PtSSe/PtSe2 heterobilayer (top/bottom) in AbC/BaC stacking, upper layer Se-Pt-S bottom to top, sites lettered from the bottom, anions in capitals, strained to a common lattice by DFT (LDA) (remark: not checked against measurements) => VBM relative to the vacuum level above -5.951 eV, E_C − E_vac,top -5.368 eV
bilayer of H-MoSeTe (Se-Mo-Te from the bottom) in AbA BaB stacking, sites lettered from the bottom, anions in capitals by rev-vdW-DF2 (remark: not checked against measurements) => VBM relative to the vacuum level above -4.441 eV, E_C − E_vac,top -3.665 eV
parallel bilayer of H-WTe2 on PtS2 in AbC BcB stacking, sites lettered from the bottom, anions in capitals, strained to a common lattice by rev-vdW-DF2 (remark: not checked against measurements) => VBM relative to the vacuum level above -4.949 eV, E_C − E_vac,top -4.435 eV
monolayer SnSSe on monolayer SnSe2, Se-Sn-S from the bottom, in AbC BcA stacking, sites lettered from the bottom, anions in capitals, strained to a common lattice by optB86b-vdW (remark: not checked against measurements) => VBM relative to the vacuum level above -6.336 eV, E_C − E_vac,top -5.904 eV
a bilayer of α-In2Se3-type In2S3 (fourfold side down) on α-In2Se3-type In2S3 (fourfold side up) in AcBbA BcCaB stacking, at +4% biaxial strain, sites lettered from the bottom, anions in capitals by r²SCAN+rVV10 (remark: not checked against measurements) => valence band maximum at the K point with respect to the top-surface vacuum level -7.355 eV, proportion of the valence-band-edge state localised in layer 1 from the bottom 100 %, proportion of the valence-band-edge state localised in layer 2 from the bottom 0.00 %, vacuum-aligned CBM at the Gamma point (top-side vacuum reference) -6.298 eV, proportion of the conduction-band-edge state localised in layer 1 from the bottom 42 %, proportion of the conduction-band-edge state localised in layer 2 from the bottom 58 %
bilayer WSSe with the S–S interface (Se–W–S/S–W–Se) and AbA BcB stacking, at +4% biaxial strain, sites lettered from the bottom, anions in capitals by DFT (LDA) (remark: not checked against measurements) => VBM relative to the vacuum level above -4.570 eV, E_C − E_vac,top -4.263 eV
6L WS2 with AbA-BcB-CaC-AbA-CaC-AbA stacking, sites lettered from the bottom, anions in capitals by r²SCAN+rVV10 (remark: not checked against measurements) => VB edge position at Γ relative to E_vac on the upper side -5.343 eV, proportion of the valence-band-edge state localised in layer 1 from the bottom 1 %, proportion of the valence-band-edge state localised in layer 2 from the bottom 7 %, proportion of the valence-band-edge state localised in layer 3 from the bottom 25 %, proportion of the valence-band-edge state localised in layer 4 from the bottom 39 %, proportion of the valence-band-edge state localised in layer 5 from the bottom 23 %
bilayer of WSiGeN4 (N-Si-N-W-N-Ge-N from the bottom) in AbBcBbA CbBaBbC stacking, sites lettered from the bottom, anions in capitals by HSE06 on r²SCAN+rVV10 geometries (remark: not checked against measurements) => VB edge position at Γ relative to E_vac on the upper side -5.843 eV, proportion of the valence-band-edge state localised in layer 1 from the bottom 1 %, proportion of the valence-band-edge state localised in layer 2 from the bottom 99 %, K-point conduction-band minimum (CBM) measured from the upper-surface vacuum level -4.120 eV, proportion of the conduction-band-edge state localised in layer 1 from the bottom 100 %, proportion of the conduction-band-edge state localised in layer 2 from the bottom 0.00 %